Computed values

* SiCl$_{2}$N(C(CH$_{3}$)(NCH$_{3}$))(CH$_{3}$) on the Ni-terminated δ-Ni$_{2}$Si(100) surface (b < a < c): rev-vdW-DF2 minimum adsorbate–surface N–Ni distance 1.94 angstrom, minimum adsorbate–surface Si–Ni distance 2.23 angstrom, shortest Si-Si bond length at the adsorbate/surface interface 2.91 angstrom, minimum adsorbate–surface Cl–Ni distance 2.30 angstrom, r$_{max}$(C–N), adsorbate-internal bonds 1.48 angstrom, intra-adsorbate C–C bond length 1.51 angstrom
* CH3NH adsorbed on Ni(111): rev-vdW-DF2 minimum adsorbate–surface N–Ni distance 1.92 angstrom, C-H bond length of the adsorbed species 1.10 angstrom, C-N bond length of the adsorbed species 1.48 angstrom, N-H bond length of the adsorbed species 1.03 angstrom